Simulation summary

r2SCAN+U run on SrV4O10 [P-1, #2] finished: rms displacement along one axis at 0 K (Sr) = 0.043 Å, rms displacement along one axis at 0 K (V) = 0.038 Å, rms displacement along one axis at 0 K (O) = 0.059 Å
r2SCAN+U run on Cs2KCrF6 [Fm-3m] finished: rms displacement along one axis at 0 K (Cs) = 0.046 Å, rms displacement along one axis at 0 K (K) = 0.055 Å, rms displacement along one axis at 0 K (Cr) = 0.041 Å, rms displacement along one axis at 0 K (F) = 0.071 Å
r2SCAN+rVV10 run on La3AgSnSe7 [P63, #173] finished: rms displacement along one axis at 0 K (Ag) = 0.048 Å, rms displacement along one axis at 0 K (La) = 0.038 Å, rms displacement along one axis at 0 K (Sn) = 0.038 Å, rms displacement along one axis at 0 K (Se) = 0.044 Å
DFT (r2SCAN) run on α-In(IO3)3 finished: rms displacement along one axis at 0 K (In) = 0.038 Å, rms displacement along one axis at 0 K (I) = 0.040 Å, rms displacement along one axis at 0 K (O) = 0.068 Å
DFT (r2SCAN) run on BeO [P42/mnm] finished: rms displacement along one axis at 0 K (Be) = 0.056 Å, rms displacement along one axis at 0 K (O) = 0.047 Å
DFT (r2SCAN) run on BaS4O13 [C2/c, #15] finished: rms displacement along one axis at 0 K (Ba) = 0.041 Å, rms displacement along one axis at 0 K (S) = 0.050 Å, rms displacement along one axis at 0 K (O) = 0.071 Å
r2SCAN+U run on GdCrO3 [Pnma, #62] finished: rms displacement along one axis at 0 K (Gd) = 0.031 Å, rms displacement along one axis at 0 K (Cr) = 0.034 Å, rms displacement along one axis at 0 K (O) = 0.053 Å
DFT (r2SCAN) run on Ge3SiO8 [P3221, #154] finished: rms displacement along one axis at 0 K (Ge) = 0.037 Å, rms displacement along one axis at 0 K (Si) = 0.043 Å, rms displacement along one axis at 0 K (O) = 0.061 Å
DFT (r2SCAN) run on CaAl2O4 [P21/m, #11] finished: rms displacement along one axis at 0 K (Ca) = 0.045 Å, rms displacement along one axis at 0 K (Al) = 0.041 Å, rms displacement along one axis at 0 K (O) = 0.049 Å
DFT (r2SCAN) run on CaLa2F8 [C2/m, #12] finished: rms displacement along one axis at 0 K (Ca) = 0.049 Å, rms displacement along one axis at 0 K (La) = 0.034 Å, rms displacement along one axis at 0 K (F) = 0.064 Å
DFT (r2SCAN) run on Na2Cu(NO3)4 [P21/c, #14] finished: rms displacement along one axis at 0 K (Na) = 0.075 Å, rms displacement along one axis at 0 K (Cu) = 0.049 Å, rms displacement along one axis at 0 K (N) = 0.061 Å, rms displacement along one axis at 0 K (O) = 0.077 Å
DFT (r2SCAN) run on CaNb2O3(PO4)2 [C2/c, #15] finished: rms displacement along one axis at 0 K (Ca) = 0.050 Å, rms displacement along one axis at 0 K (Nb) = 0.033 Å, rms displacement along one axis at 0 K (P) = 0.039 Å, rms displacement along one axis at 0 K (O) = 0.060 Å
r2SCAN+U+rVV10 run on CsVBr3 [P63/mmc, #194] finished: rms displacement along one axis at 0 K (Cs) = 0.052 Å, rms displacement along one axis at 0 K (V) = 0.048 Å, rms displacement along one axis at 0 K (Br) = 0.050 Å
DFT (r2SCAN) run on ZrFe4Si2 [Pnnm, #58] finished: rms displacement along one axis at 0 K (Zr) = 0.038 Å, rms displacement along one axis at 0 K (Fe) = 0.039 Å, rms displacement along one axis at 0 K (Si) = 0.046 Å
r2SCAN+U run on Ni2HfGeO6 [R3, #146] finished: rms displacement along one axis at 0 K (Ni) = 0.038 Å, rms displacement along one axis at 0 K (Hf) = 0.027 Å, rms displacement along one axis at 0 K (Ge) = 0.032 Å, rms displacement along one axis at 0 K (O) = 0.051 Å
DFT (r2SCAN) run on Y3CuSiSe7 [P63, #173] finished: rms displacement along one axis at 0 K (Y) = 0.043 Å, rms displacement along one axis at 0 K (Cu) = 0.052 Å, rms displacement along one axis at 0 K (Si) = 0.047 Å, rms displacement along one axis at 0 K (Se) = 0.042 Å